| formula | system | method | remark | result |
|---|---|---|---|---|
| a-In–Ga–Zn–O with cation ratio In:Ga:Zn = 2:1:1 | O atom (bonded to 2 In and 1 Ga; 2.91 Å from the defect) at interstitial H (charge -1; as H on metal; nearest metals Zn at 1.7 Å, Zn at 1.7 Å, In at 2.5 Å, Ga at 3.0 Å and Zn at 3.2 Å) | LAK on r²SCAN geometries | such values missed their lab check; a learned potential made the glass; usually not the lowest form at this charge | quadrupole coupling C_Q of ¹⁷O 3.86 MHz |
| a-InGaO (In:Ga = 3:1) | O atom (neighbours In at 2.00 Å (which has 5 O), In at 2.03 Å (5 O), In at 2.24 Å (6 O), In at 2.62 Å (6 O); 2.72 Å from the defect) at an O vacancy holding one H (charge +1; as H on metal; the missing O was bonded to 3 In; nearest metals In at 2.0 Å, In at 2.1 Å, In at 2.2 Å, In at 3.7 Å and In at 3.7 Å) | r²SCAN | such values missed their lab check; a learned potential made the glass | quadrupole coupling C_Q of ¹⁷O 4.16 MHz; field-gradient asymmetry η 0.18 |
| amorphous InGaZnO4 cooled from the melt at 270 K/ps | O atom (bonded to 2 In, 1 Ga and 1 Zn at 1.81 to 2.37 Å), quenched structure 5, no defects | HSE06 on r²SCAN geometries | such values missed their lab check; a learned potential made the glass | quadrupole coupling C_Q of ¹⁷O -4.94 MHz |
| a-In–Ga–Zn–O with cation ratio In:Ga:Zn = 3:1:1 | O atom (bonded to 3 In; 2.44 Å from the defect) at an O vacancy (charge 0; the missing O was bonded to 3 In; nearest metals In at 1.7 Å, In at 2.0 Å, In at 2.6 Å, Zn at 3.3 Å and In at 3.6 Å) | r²SCAN | such values missed their lab check; a learned potential made the glass | quadrupole coupling C_Q of ¹⁷O 5.09 MHz; field-gradient asymmetry η 0.61 |
| a-In–Ga–Zn–O with cation ratio In:Ga:Zn = 1:1:2 | O atom (bonded to 1 Ga and 3 Zn at 1.86 to 2.19 Å), quenched structure 4, no defects | LAK on r²SCAN geometries | such values missed their lab check; a learned potential made the glass; the sign means little, as η is near 1 | quadrupole coupling C_Q of ¹⁷O 2.79 MHz |
| a-In–Ga–Zn–O with cation ratio In:Ga:Zn = 10:1:1 | O atom (bonded to 3 In at 2.05 to 2.15 Å), quenched structure 1, no defects | HSE06 on r²SCAN geometries | such values missed their lab check; a learned potential made the glass | quadrupole coupling C_Q of ¹⁷O 3.73 MHz |
| amorphous Ga-Zn oxide (Ga:Zn = 5:1) | O atom (bonded to 3 Ga; 2.80 Å from the defect) at interstitial H (charge -1; as a hydroxyl; nearest metals Ga at 2.4 Å, Ga at 2.4 Å, Zn at 2.9 Å, Ga at 2.9 Å and Ga at 3.3 Å) | r²SCAN | such values missed their lab check; a learned potential made the glass; metals trap two of the electrons, and in HSE06 such forms are almost never as stable as charge +1 | quadrupole coupling C_Q of ¹⁷O 4.79 MHz; field-gradient asymmetry η 0.80 |
| a-In–Ga–Zn–O with cation ratio In:Ga:Zn = 4:1:1 | O atom (bonded to 2 In and 1 Ga; 3.34 Å from the defect) at interstitial H (charge -1; as H on metal; nearest metals In at 1.8 Å, In at 2.5 Å, In at 2.9 Å, Zn at 3.3 Å and Zn at 3.5 Å) | HSE06 on r²SCAN geometries | such values missed their lab check; a learned potential made the glass; usually not the lowest form at this charge; includes a lasting rearrangement of the glass; the sign means little, as η is near 1 | quadrupole coupling C_Q of ¹⁷O -2.75 MHz |
| a-In–Ga–Zn–O with cation ratio In:Ga:Zn = 3:2:1 | O atom (bonded to 2 In and 1 Ga; 2.70 Å from the defect) at an O vacancy (charge 0; the missing O was bonded to 2 In and 1 Ga; nearest metals In at 1.8 Å, In at 2.3 Å, Ga at 2.6 Å, Ga at 3.0 Å and Ga at 3.3 Å) | LAK on r²SCAN geometries | such values missed their lab check; a learned potential made the glass; it may ionize in a larger cell | quadrupole coupling C_Q of ¹⁷O 6.15 MHz |
| amorphous-phase Ga2O3 | O atom (bonded to 3 Ga; 2.39 Å from the defect) at interstitial H (charge -1; as H on metal; nearest metals Ga at 1.5 Å, Ga at 2.9 Å, Ga at 2.9 Å, Ga at 3.0 Å and Ga at 3.3 Å) | LAK on r²SCAN geometries | such values missed their lab check; a learned potential made the glass; usually not the lowest form at this charge | quadrupole coupling C_Q of ¹⁷O 5.54 MHz |
| a-In–Ga–Zn–O with cation ratio In:Ga:Zn = 1:1:4 | O atom (bonded to 1 In and 4 Zn; to 4 Zn without the defect; 3.63 Å from the defect) at interstitial H (charge +1; as a hydroxyl; nearest metals In at 2.5 Å, Zn at 2.5 Å, Zn at 2.5 Å, Zn at 2.7 Å and In at 2.8 Å) | LAK on r²SCAN geometries | such values missed their lab check; a learned potential made the glass; includes a lasting rearrangement of the glass | quadrupole coupling C_Q of ¹⁷O 1.96 MHz |
| a-InZnO (In:Zn = 1:5) | O atom (neighbours Zn at 1.94 Å (which has 4 O), In at 2.10 Å (5 O), In at 2.16 Å (5 O), Zn at 2.21 Å (4 O); 2.56 Å from the defect) at interstitial H (charge -1; as H on metal; nearest metals Zn at 1.6 Å, In at 2.1 Å, Zn at 2.6 Å, Zn at 3.2 Å and Zn at 3.2 Å) | r²SCAN | such values missed their lab check; a learned potential made the glass; usually not the lowest form at this charge | quadrupole coupling C_Q of ¹⁷O 3.31 MHz; field-gradient asymmetry η 0.83 |
| a-InZnO (In:Zn = 1:1) | O atom (bonded to 3 In and 1 Zn; 2.82 Å from the defect) at an O vacancy (charge +2; the missing O was bonded to 2 In and 1 Zn; nearest metals In at 2.1 Å, Zn at 2.2 Å, In at 2.3 Å, Zn at 2.9 Å and In at 2.9 Å) | LAK on r²SCAN geometries | such values missed their lab check; a learned potential made the glass | quadrupole coupling C_Q of ¹⁷O -2.29 MHz |
| a-In–Ga–Zn–O with cation ratio In:Ga:Zn = 2:1:2 | O atom (bonded to 1 Ga and 3 Zn; 3.15 Å from the defect) at an O vacancy holding one H (charge -1; as H on metal; the missing O was bonded to 1 In, 1 Ga and 1 Zn; nearest metals Ga at 1.9 Å, Zn at 1.9 Å, In at 2.2 Å, In at 3.5 Å and Ga at 3.5 Å) | r²SCAN | such values missed their lab check; a learned potential made the glass; it may ionize in a larger cell; metals trap two of the electrons, and in HSE06 such forms are almost never as stable as charge +1 | quadrupole coupling C_Q of ¹⁷O 1.10 MHz; field-gradient asymmetry η 0.81 |
| amorphous In-Ga-Zn oxide (In:Ga:Zn = 3:1:2) | O atom (bonded to 1 In, 2 Ga and 1 Zn; 3.79 Å from the defect) at interstitial H (charge -1; as a hydroxyl; nearest metals In at 2.6 Å, In at 2.6 Å, Ga at 2.7 Å, Zn at 2.8 Å and In at 3.1 Å) | HSE06 on r²SCAN geometries | such values missed their lab check; a learned potential made the glass; it may ionize in a larger cell; metals trap two of the electrons, and in HSE06 such forms are almost never as stable as charge +1 | quadrupole coupling C_Q of ¹⁷O -3.94 MHz |
| a-InZnO (In:Zn = 1:3) | O atom (bonded to 2 In and 2 Zn; 3.74 Å from the defect) at interstitial H (charge +1; as a hydroxyl; nearest metals Zn at 2.1 Å, Zn at 2.4 Å, In at 2.6 Å, In at 2.7 Å and Zn at 2.7 Å) | r²SCAN | such values missed their lab check; a learned potential made the glass; includes a lasting rearrangement of the glass | quadrupole coupling C_Q of ¹⁷O 3.42 MHz; field-gradient asymmetry η 0.53 |
| a-In–Ga–Zn–O with cation ratio In:Ga:Zn = 1:4:1 | O atom (bonded to 1 In and 3 Ga; to 1 In and 2 Ga without the defect; 2.84 Å from the defect) at interstitial H (charge -1; as H on metal; nearest metals Ga at 1.6 Å, Ga at 1.7 Å, Ga at 2.9 Å, Ga at 3.1 Å and Ga at 3.2 Å) | LAK on r²SCAN geometries | such values missed their lab check; a learned potential made the glass; usually not the lowest form at this charge | quadrupole coupling C_Q of ¹⁷O 2.12 MHz |
| a-In–Ga–Zn–O with cation ratio In:Ga:Zn = 2:2:1 | O atom (bonded to 3 Ga; 2.12 Å from the defect) at interstitial H (charge +1; as a hydroxyl; nearest metals Ga at 2.4 Å, In at 2.5 Å, Ga at 2.5 Å, Zn at 2.6 Å and Ga at 2.9 Å) | LAK on r²SCAN geometries | such values missed their lab check; a learned potential made the glass | quadrupole coupling C_Q of ¹⁷O 5.19 MHz |
| amorphous Ga-Zn oxide (Ga:Zn = 1:2) | O atom (bonded to 2 Ga and 2 Zn; 3.37 Å from the defect) at interstitial H (charge -1; as a hydroxyl; nearest metals Ga at 2.4 Å, Zn at 2.5 Å, Zn at 2.5 Å, Zn at 2.6 Å and Zn at 3.0 Å) | r²SCAN | such values missed their lab check; a learned potential made the glass; it may ionize in a larger cell; metals trap two of the electrons, and in HSE06 such forms are almost never as stable as charge +1 | quadrupole coupling C_Q of ¹⁷O -2.93 MHz; field-gradient asymmetry η 0.68 |
| a-In–Ga–Zn–O with cation ratio In:Ga:Zn = 4:2:3 | O atom (bonded to 3 In at 2.06 to 2.25 Å), quenched structure 6, no defects | r²SCAN | such values missed their lab check; a learned potential made the glass | quadrupole coupling C_Q of ¹⁷O -4.41 MHz; field-gradient asymmetry η 0.74 |
| amorphous In-Ga-Zn oxide (In:Ga:Zn = 5:1:3) | O atom (bonded to 4 In; 3.36 Å from the defect) at interstitial H (charge +1; as a hydroxyl; nearest metals Zn at 2.3 Å, In at 2.6 Å, In at 2.7 Å, In at 2.7 Å and Zn at 3.0 Å) | r²SCAN | such values missed their lab check; a learned potential made the glass | quadrupole coupling C_Q of ¹⁷O -1.64 MHz; field-gradient asymmetry η 0.61 |
| a-In–Ga–Zn–O with cation ratio In:Ga:Zn = 5:1:6 | O atom (bonded to 2 In and 2 Zn; 3.47 Å from the defect) at interstitial H (charge -1; as a hydroxyl; nearest metals Zn at 2.3 Å, In at 2.6 Å, In at 2.8 Å, Zn at 2.9 Å and In at 2.9 Å) | LAK on r²SCAN geometries | such values missed their lab check; a learned potential made the glass; it may ionize in a larger cell; metals trap two of the electrons, and in HSE06 such forms are almost never as stable as charge +1 | quadrupole coupling C_Q of ¹⁷O 2.89 MHz |
| a-In–Ga–Zn–O with cation ratio In:Ga:Zn = 1:3:6 | O atom (neighbours Ga at 1.83 Å (which has 4 O), Zn at 1.85 Å (3 O), Zn at 1.94 Å (3 O); 2.5 Å from the defect) at an O vacancy holding one H (charge +1; as H on metal; the missing O was bonded to 2 Ga and 1 Zn; nearest metals Ga at 1.8 Å, Zn at 2.3 Å, Ga at 2.3 Å, Zn at 3.1 Å and Ga at 3.1 Å) | HSE06 on r²SCAN geometries | such values missed their lab check; a learned potential made the glass | quadrupole coupling C_Q of ¹⁷O 5.43 MHz; field-gradient asymmetry η 0.26 |